First-principles data

We ran transition-state theory on HSE06-D3(BJ)//r2SCAN+rVV10 with a ωB97M-V cluster correction on the reaction O-GaMe2* + AcOH → O-GaMe(OAc)* + CH4 (co-reactant's ligand exchange; following O-H* + GaMe3 → O-GaMe2* + CH4; the grafted Ga is bonded to one O and one OH of the surface) on (101)-oriented alpha-cristobalite SiO2 with a silanol number of 4.9 OH/nm2 (all single silanols) (lateral cell size 1.63 nm²) (remark: r2SCAN+rVV10 missed its lab check on barriers) and found that its lg(k/s⁻¹) for passage over the barrier from the adsorbed state at 400 °C is 6.7. We ran transition-state theory on r2SCAN+rVV10 on the etch step (*N)3Si(NH2) + HF(g) + NH3(g) → (*N)3SiF + NH3(g) + NH3(g) (HF replacing NH2, with NH3 as the proton's relay) on Si3N4 (amorphous, surface NH2: 4.3 nm⁻², surface NH: 4.3 nm⁻²) (scission of the 1.73 Å bond at the Si with starting Si-N bonds of 1.73, 1.73, 1.79 and 1.79 Å, in-plane cell area 1.16 nm²) (remark: this method missed its lab check on barriers; a proton is already shared or passed in the adsorbed state; its edge-sharing tetrahedra may be unusually reactive; one patch of a glass that a learned potential made; one site of one small amorphous model; the surface is metastable, as it has a lower form) and found that its log10 of the rate constant in s⁻¹ for passage from the adsorbed state through the TS at 25 °C is -6.4, its log10 of the rate constant in s⁻¹ for passage from the adsorbed state through the TS at 250 °C is 1.9 and its log10 of the rate constant in s⁻¹ for passage from the adsorbed state through the TS at 600 °C is 6.3.